| Crystal | Space group | Case | Theory | Remark | Result |
|---|---|---|---|---|---|
| bare Cu(111) | - | Hf(NO3)4 adsorbed on a full inhibitor layer of aniline (bound by aniline → C6H6N* + ½ H2; 5.4 per nm²), less one molecule per cell,, 1.48 nm² cell | rev-vdW-DF2//r2SCAN+rVV10 | not checked against measurements | energy change on adsorption of the intact molecule (negative if bound) -0.45 eV |
| wet-etch step in which aqueous F⁻ breaks the Ge-Si bond of the SiGe cluster model Ge(SiH₃)(OH)₂-SiH₃ | - | associative pathway, 2 additional explicit waters, etchant concentration 1 mol/L | ωB97M-V/SMD//B3LYP-D4 | this method missed its lab check; ωB97M-V's barriers for Ge and SiGe are far above those from measured etch rates | overall free-energy barrier ΔG‡ (25 °C, largest climb from the reactants or any earlier minimum) 107.5 kJ mol⁻¹; log10 of the per-bond transition state theory rate in s⁻¹ at 25 °C in 1 M etchant -6.0; log10 of the dilute-limit bimolecular TST rate constant per bond in M⁻¹ s⁻¹ at 25 °C -6.0 |
| the reaction SiCl3N(CH3)2* → N(CH3)2* + SiCl3* on Si/Ti-terminated C54-TiSi2(131) (axes a < b < c) | - | - | r2SCAN+rVV10//rev-vdW-DF2 | not checked against measurements | ΔEr (each adsorbed species calculated separately) -1.28 eV |
| the reaction W(N(CH3)2)2* + O* → W(CH3NCH2)(N(CH3)2)* + OH* on W(110) | - | - | optB88-vdW//rev-vdW-DF2 | the same calculation in rev-vdW-DF2 missed its lab check | activation energy Ea (reference: reactants adsorbed separately) 1.88 eV |
| polar orthorhombic (Pca21) ZrO2 with Y on 12.5% of the cation sites, Ti on 6.25% of the cation sites and compensating vacancies on 3.12% of the O sites | - | stress-free, one quasi-random Zr26Y4Ti2O62 cell, uniform polarization reversal with oxygen crossing the cation planes, through Pbcm | DFT-LDA | not checked against measurements; the polar phase is strongly distorted | transition-state energy for polarization switching, relative to the initial polar state 141.5 meV per formula unit; ΔE(reversed − initial), same dopant site occupancy 39.6 meV per formula unit; spontaneous polarization Ps (half the switched charge along c) 71.9 μC cm⁻² |
| M-phase (P21/c) ZrO₂ (011) film with 8 layers of metal ions and vacuum on both sides | - | -3% in-plane biaxial strain, unpassivated | one-shot HSE06 on r2SCAN+rVV10 orbitals and geometries | not checked against measurements; the k-mesh can miss a band edge | average ionization potential of the two surfaces 8.00 eV; mean electron affinity of the two faces 2.53 eV; computed VBM–CBM gap (counting any surface states) 5.5 eV |
| rock-salt magnesium oxide | - | N_O center, neutral charge state, 1 unpaired electron, defect concentration 1 × 10²⁰ cm⁻³ | PBEsol (partly with r2SCAN force constants) + T-matrix and Boltzmann transport | the same calculation in r2SCAN missed its lab check; leaves out scattering by the defect's spin or reorientation; the change in the bonds probably reaches beyond the atoms calculated; sensitive to a small gap between the defect's levels | suppression of the phonon thermal conductivity at room temperature 16 %; excess thermal resistivity at room temperature 3.5 m K/kW |
| gas-phase dissociative ionization e⁻ + AlCl2(OtBu) → AlCl2 + OtBu⁺ (rearranged) + 2 e⁻ | - | - | r2SCAN-D4//ωB97X-D3(BJ) | not checked against measurements | thermochemical threshold at 0 K 10.59 eV |
| bare Co(0001) | - | bis(ethylcyclopentadienyl)ruthenium adsorbed on a full inhibitor layer of acetic acid (bound by AcOH → C2H3O2* + ½ H2; 6.8 per nm²), 1.47 nm² cell | transition-state theory on optB88-vdW//r2SCAN+rVV10 | not checked against measurements; with estimated vibrations | log10 of the rate constant for non-dissociative desorption in s⁻¹ at 150 °C 10.1; log10 of the rate constant for non-dissociative desorption in s⁻¹ at 250 °C 11.7; log10 of the rate constant for non-dissociative desorption in s⁻¹ at 350 °C 12.7 |
| amorphous SiO2 with 4.1 OH per nm² | - | RuO4 adsorbed on a full inhibitor layer of 2,2,6,6-tetramethyl-3,5-heptanedione (enol) (bound by Hthd + OH* → C11H19O2* + H2O; 1.4 per nm²), less one molecule per cell,, 1.45 nm² cell | r2SCAN+rVV10 | one patch of a glass that a learned potential made; the slab has a lower form | nearest-neighbour distance from the molecule's O to surface H 1.96 Å; z(Ru, precursor) − z(top heavy atom, undisturbed layer) -3.7 Å; q_Bader of the adsorbed molecule -0.03 e |
| dissociative electron ionisation of an isolated MoBr₂(CO)₂ molecule into MoBr(CO)₂⁺, atomic bromine and 2 outgoing electrons | - | - | CCSD(T)//ωB97X-D3(BJ) | not checked against measurements; a ground state's spin is unsure | thermochemical threshold at 0 K 11.26 eV |
| the gas-phase dissociation TaCl4I⁺ → TaCl3I + Cl⁺ | - | - | ωB97M-V//ωB97X-D3(BJ) | not checked against measurements | dissociation energy D_0 7.32 eV |
| gas-phase dissociative electron attachment e⁻ + La(vinyl)Cl2 → La(vinyl)Cl + Cl⁻ | - | - | CCSD(T)//ωB97X-D3(BJ) | not checked against measurements | thermochemical threshold at 0 K 1.78 eV |
| amorphous InGaO_x (In/Ga = 1/2) | - | H atom (neighbours Ga at 2.11 Å (which has 4 O); nearest O at 2.28 and 2.28 Å) with the most spin in its sphere at interstitial H (charge 0; as H on metal; nearest metals Ga at 2.1 Å, Ga at 2.5 Å, In at 2.5 Å, Ga at 2.6 Å and Ga at 3.1 Å) | LAK on r2SCAN geometries | a learned potential made the glass; this form is never the stable one in HSE06 | s-orbital spin population in the atom's PAW sphere 0.330 electrons |
| amorphous HfO₂ surface with an OH density of 6.7 nm⁻² | - | reaction O-H* + HfCp(NMe2)3 → O-Hf(C5H5)(NMe2)2* + HNMe2 (HfCp(NMe2)3 = (cyclopentadienyl)tris(dimethylamido)hafnium) at a full inhibitor layer of butanethiol (bound by BuSH + OH* → C4H9S* + H2O; 3.3 per nm²), 1.19 nm² supercell | rev-vdW-DF2//r2SCAN+rVV10 | not checked against measurements; one patch of a glass that a learned potential made | transition-state energy relative to the separated reactants 0.73 eV; surface reaction barrier starting from the adsorbed state 1.46 eV; ETS(inhibited) − ETS(uninhibited), each at its best site 2.14 eV; reaction energy before product desorption, relative to the separated reactants 0.29 eV; ΔE, separated reactants → separated products 0.23 eV |
| initially bare diamond(100), with symmetric dimers (2×1), after adsorbing 15.8 F per nm² | - | removal of one surface atom as CF4(g), 1.01 nm² cell | r2SCAN+rVV10 | not checked against measurements; an upper bound; r2SCAN+rVV10's magnetism here may be an artefact | removal energy at the easiest site found, with any ligands taken from the surface 7.12 eV |
| InF₃(011̄2) slab | - | reaction In(NMe2)2* + F* → In vacancy + InF(NMe2)2(g) at a top In atom (originally bonded to 6 F), 1.17 nm² surface cell | rev-vdW-DF2//r2SCAN+rVV10 | not checked against measurements | etch product desorption energy 4.17 eV |
| P21/c ZrO₂ with 6.25% of the cations replaced by Sc, charge-balanced by O vacancies at 1.56% site concentration | - | epitaxially strained to the (001) plane of the polar phase at +3% biaxial strain, in its own lowest-energy orientation, single Zr₃₀Sc₂O₆₃ SQS | DFT-LDA | not checked against measurements | mean static dielectric constant at fixed strain 19.4; clamped out-of-plane static permittivity, with the long and twofold axes both in the film plane 21.2; ⟨ε∞⟩ 5.22; lowest eigenvalue of the clamped static dielectric tensor 16.8; intermediate principal component of the static permittivity tensor (clamped) 20.2; highest principal component of the static clamped-strain permittivity 21.2 |
| freestanding (101)-oriented tetragonal ZrO₂ (P42/nmc) thin film with a thickness of 6 cation layers | - | indexed on a 3.6 × 3.6 × 5.2 Å cell, bare, doped with 1 Ge for Zr per 45 Å² cell, dopants in the middle layers | r2SCAN+rVV10 | not checked against measurements; the k-mesh can miss a band edge | IP (surface with the higher vacuum level) 7.17 eV; depth of the valence band maximum below the lower of the two surface vacuum levels 7.14 eV; electron affinity of the surface with the higher vacuum level 2.87 eV; electron affinity of the surface with the lower vacuum level 2.84 eV; computed VBM–CBM gap (counting any surface states) 4.3 eV |
| 4H-silicon carbide | P6₃mc | nearest-neighbor N_C–Hᵢ pair, 4H polytype, charge +1, spin 1/2, on the quasi-cubic site of C, about Cs symmetry, nucleus: N with 4 Si at 1.89 to 1.92 Å, part of the defect, 2.3 Å from the atom with the most spin | HSE | this charge is never the stable one | p-projected spin magnetization within the atom's PAW sphere 0.013 electrons |
| wurtzite AlN with Zn on 12.5% of the cation sites and Si on 12.5% of the cation sites | - | stress-free, one quasi-random Al36Zn6Si6N48 cell | GGA-PBEsol | - | ε11^S (static, ⊥ c) 8.94; ε33^S (static) 10.36 |
| clean Ru(0001) vs. SiOCH modelled as methylated a-SiO₂ with 2.8 Si-CH₃/nm² and 1.4 OH/nm² | - | initial uptake of (benzene)(1,3-cyclohexadiene)ruthenium after the inhibitor acetylacetone (enol) (100 Pa; a full layer wherever it stays), precursor gas at 10 Pa | transition-state theory on rev-vdW-DF2//r2SCAN+rVV10 (no better than guessing on published processes) | this method missed its lab check on sticking probabilities; first steps on ideal surfaces, not a film's selectivity; one patch of a glass that a learned potential made; the limits are for a further step that takes 1 s or no time; the slab may have a lower form; this approach missed its lab check on selectivity; uptake on Ru(0001) may be too high; uptake on SiOCH may be too low | lower limit of log10 of the uptake-rate ratio Ru(0001)/SiOCH at 150 °C 2.7; lower limit of log10 of the uptake-rate ratio Ru(0001)/SiOCH at 250 °C 2.4; lower limit of log10 of the uptake-rate ratio Ru(0001)/SiOCH at 350 °C 2.2; upper bound for the uptake rate on Ru(0001) relative to that on SiOCH, as log10, at 150 °C 6.0; upper bound for the uptake rate on Ru(0001) relative to that on SiOCH, as log10, at 250 °C 7.6; upper bound for the uptake rate on Ru(0001) relative to that on SiOCH, as log10, at 350 °C 8.7 |
| gas-phase reaction SeMe(OH) → SeMe + OH | - | - | a collision-limit estimate on r2SCAN-D4//PBE0-D3(BJ) | not checked against measurements | log₁₀ of the upper-bound high-pressure-limit rate coefficient in s⁻¹ at 200 °C -11.4; log₁₀ of the upper-bound high-pressure-limit rate coefficient in s⁻¹ at 300 °C -6.5; log₁₀ of the upper-bound high-pressure-limit rate coefficient in s⁻¹ at 400 °C -3.0 |
| amorphous In-Ga-Zn-O (In:Ga:Zn = 3:1:2) | - | O atom (bonded to 2 In and 1 Ga; 3.83 Å from the defect) at an O vacancy holding two H (charge 0; as two H on metals; the missing O was bonded to 1 In, 1 Ga and 2 Zn; nearest metals Zn at 1.9 Å, Ga at 1.9 Å, Zn at 2.2 Å, In at 2.8 Å and Ga at 3.4 Å) | r²SCAN | such values missed their lab check; a learned potential made the glass | C_Q(¹⁷O) 5.73 MHz; asymmetry parameter η of the electric field gradient tensor 0.33 |